DFT results

Calculations on the neutral N_As defect in AsNTi₃ (Cmcm) (30-atom supercell, elemental reference states) with HSE (remark: doubtful: it includes the strain energy of another functional's geometry) yield a defect formation energy of 1.62 eV.
With GGA-PBEsol, we obtain for Fe₅Sn (C2/m) a volume of 12.4 Å³ per atom.
Calculations on BiGe₂SbSe₅ (Cm) with LDA (remark: doubtful: the cell and its end members may not have kept one structure) yield an energy of mixing from Ge2Bi2Se5 and Ge2Sb2Se5 in the Cm structure of 1.925 meV/atom.
Calculations on the (100) surface of TaCo5 (Cmmm) (5.3 Å film) with PBEsol+DMFT yield a largest lasting moment of a d shell in the paramagnet of 1.408 μB, a largest instantaneous moment of a d shell of 1.797 μB and a mass enhancement of the quasiparticles of 3.453.
With GGA-PBEsol, we obtain for Li2TlAsSe3S (Cm) (remark: doubtful) a mean electronic relative permittivity of 9.038 and a long-wavelength refractive index (mean over directions) of 3.006.
Calculations on the (101̄0) surface plane of Fe₂NiPt (R3̄m) (thickness t = 6.0 Å) with HSE yield a work function of 4.49 eV.
Calculations on the neutral V_Cu defect in Al₃Cu₂Sr (Cmcm) (24 atoms/cell) with r²SCAN yield a mean outward shift of the defect site's first shell of neighbours of -0.039 Å and a largest shift of a host atom of 0.084 Å.
With HSE, we obtain for Ir₃Sc₅ (P1̄) a density of states within about 0.4 eV of the Fermi level of 0.489 states/eV per atom.